DFT results

| Compound | Space group | Case | Method | Remark | Result |
|---|---|---|---|---|---|
| KNaEuNbO5 | P4/nmm | - | PBEsol | - | lattice constant a 5.649 Å; lattice constant c 8.220 Å |
| A15 RhCr<sub>3</sub> | Pm-3n | substitutional Ni impurity at the Cr site (Ni<sub>Cr</sub>), 1 in 24 | r2SCAN | doubtful: it includes the strain energy of another functional's geometry | substitution energy -0.34 eV |
| In2Ga5P3Sb4 | Cm | O substituting for P (next to 4 In), 1 in 9 | PBEsol | doubtful | net spin moment of the cell 0.241 μB; largest spin moment on one atom 0.018 μB |
| monoclinic Mo<sub>3</sub>TiS<sub>7</sub>Se | Pm | substitutional Te impurity at the S site (Te<sub>S</sub>) (site 6 of 7), 1 in 28 | vdW-DF2 | - | density of states within about 0.4 eV of the Fermi level 0.339 states/eV per atom |
| orthorhombic Fe-Ir compound Fe<sub>2</sub>Ir | Cmcm | (0 0 1) surface plane, 8.0 Å film | r2SCAN | not the ground state | density of states within about 0.2 eV of the Fermi level 1.009 states/eV per atom; spin polarisation near the Fermi level -22.46 %; largest spin moment on one atom 2.998 μB |
| Ru3NiAl6 | Amm2 | neutral Ru vacancy (next to 9 Al, 4 Ni and 1 Ru), 30-atom cell | r2SCAN | - | mean outward shift of the defect site's first shell of neighbours -0.029 Å; largest shift of a host atom 0.159 Å |
| tetragonal Mg-Pd-In compound Mg<sub>4</sub>Pd<sub>3</sub>In | P4/mmm | - | HSE06 | - | density of states within about 0.4 eV of the Fermi level 0.294 states/eV per atom |
| orthorhombic CuBSe<sub>2</sub> | Pna2<sub>1</sub> | - | PBEsol | - | lowest optical phonon at the zone centre (negative if imaginary) 72.43 cm⁻¹ |
| triclinic La-Au-Al compound La<sub>3</sub>Au<sub>8</sub>Al<sub>3</sub> | P-1 | neutral missing La atom (v<sub>La</sub>) (8-fold site), 28-atom cell | HSE06 | - | density of states within about 0.4 eV of the Fermi level 0.411 states/eV per atom |
| hexagonal calcium yttrium nickel arsenide CaYNi<sub>2</sub>As<sub>2</sub> | P6<sub>3</sub>/mmc | - | AM05 | - | density of states within about 0.4 eV of the Fermi level 0.570 states/eV per atom |
| MgAu6Zn5 | C2/m | neutral C interstitial, 24-atom cell, from the pure elements | HSE06 | doubtful: it includes the strain energy of another functional's geometry | defect formation energy 4.46 eV |
| MnNi6Ga | P4/mmm | - | r2SCAN | - | volume 11.1 Å³/atom |
| V2Mn3CoSi2 | R3m | (11-20) surface, 9.9 Å film | r2SCAN | doubtful | density of states within about 0.2 eV of the Fermi level 0.405 states/eV per atom; spin polarisation near the Fermi level -57.22 %; largest spin moment on one atom 3.442 μB |
| monoclinic Ag-Al compound Ag<sub>4</sub>Al<sub>3</sub> | C2/m | (1 0 0) surface plane, 11.0 Å film | PBEsol | - | work function 4.61 eV |
| ReSeTe | - | neutral missing Se atom (v<sub>Se</sub>) (site 1 of 2) in a sheet, 36-atom cell | HSE12s+SOC | - | ionization energy 4.96 eV |
| cubic Zr-Au-Zn compound ZrAuZn<sub>2</sub> | Fm-3m | (1 1 0) surface plane, 9.0 Å film | TM | doubtful: it includes the strain energy of another functional's geometry | surface energy 1.55 J/m2 |
| trigonal TlGeVCl<sub>6</sub> | P312 | neutral O at an interstitial site (O<sub>i</sub>), 27-atom cell, from the pure elements | r2SCAN | - | defect formation energy 0.06 eV |
| trigonal magnesium cadmium sulfide MgCd<sub>3</sub>S<sub>4</sub> | P3m1 | substitutional Be impurity at the Mg site (Be<sub>Mg</sub>), 1 in 4 | HSE06 | - | calculated widest gap near the Fermi level 2.538 eV; calculated gap between filled and empty levels 2.538 eV |
| ZnIn4P4S | R3m | (11-20) surface, 4.1 Å film | r2SCAN | - | ionization energy 5.63 eV |
| La2ZnN2 | I4/mmm | P substituting for N, 1 in 10 | r2SCAN | - | substitution energy 0.62 eV |
| tetragonal Fe-Pt-Pd compound FePt<sub>4</sub>Pd | P4/mmm | (1 1 0) surface plane, 3.9 Å film | r2SCAN | - | net moment 0.97 μB/atom |
| hexagonal lanthanum lead antimonide La<sub>5</sub>Pb<sub>3</sub>Sb | P6<sub>3</sub>/mcm | - | vdW-DF3-opt1 | - | density of states within about 0.4 eV of the Fermi level 0.871 states/eV per atom |
| monoclinic cesium potassium osmium oxide Cs<sub>2</sub>K<sub>2</sub>OsO<sub>4</sub> | C2/m | (0 1 0) surface plane, 12.8 Å film | HSE06 | - | ionization energy 3.15 eV |
| trigonal Hf-Ni-Cu-Ga compound Hf<sub>2</sub>NiCu<sub>3</sub>Ga<sub>2</sub> | P3m1 | (11-20) surface plane, 4.1 Å film | HSE06 | doubtful: it includes the strain energy of another functional's geometry | surface energy 1.72 J/m2 |
| orthorhombic mercury zinc sulfide HgZn<sub>2</sub>S<sub>3</sub> | Imm2 | (1 0 0) surface plane, 3.9 Å film | HSE06 | - | calculated smallest direct gap 3.164 eV |
| tetragonal V-Ga-Al compound V<sub>5</sub>GaAl<sub>2</sub> | I4/mmm | (1 0 0) surface plane, 7.3 Å film | r2SCAN+SOC | - | density of states within about 0.2 eV of the Fermi level 0.816 states/eV per atom |
| monoclinic AlNa<sub>2</sub>BS<sub>4</sub> | C2 | - | DSH | - | calculated band gap 5.54 eV |
| tetragonal Hf-Zr-Ti-Zn compound Hf<sub>2</sub>Zr<sub>3</sub>Ti<sub>5</sub>Zn<sub>10</sub> | I4mm | - | HSE06 | - | density of states within about 0.4 eV of the Fermi level 0.366 states/eV per atom |
| PtZn3 | Pm-3m | neutral H interstitial, 32-atom cell, Pt-rich | MACE-MPA-0 (machine-learned potential) | - | defect formation energy 0.65 eV |
| monoclinic Al<sub>8</sub>Cu<sub>2</sub>Pt<sub>2</sub>CaSr<sub>3</sub> | Cm | - | BEEF-vdW | - | calculated band gap 0.00 eV |
| orthorhombic scandium indium telluride ScInTe<sub>3</sub> | Cmc2<sub>1</sub> | free-standing 2D crystal, 2 layers | HLE17 | - | ionization energy 6.54 eV |
| tetragonal Ga<sub>2</sub>GeBi | I-42d | neutral Ar at an interstitial site (Ar<sub>i</sub>), 32-atom cell, from the pure elements | HSE06 | doubtful: it includes the strain energy of another functional's geometry | defect formation energy 1.93 eV |